Simulation summary

formula	case	theory	remark	isotropic ³³S hyperfine coupling a [MHz]	axial ³³S hyperfine coupling b (A∥ = a + 2b) [MHz]
monoclinic hafnium dioxide	silicon–sulfur defect pair (Si_Hf–S_O), charge +1, spin 1/2, on the O site with 4 Hf at a mean 2.20 Å, about C1 symmetry, nucleus: S with 1 Si at 2.18 Å, 1 O at 2.35 Å and 3 Hf at 2.57 to 2.76 Å, part of the defect and with the most spin	PBEsol on HSE06 geometries	this charge is never the stable one; the isotropic part lacks core polarization	28.8	47.4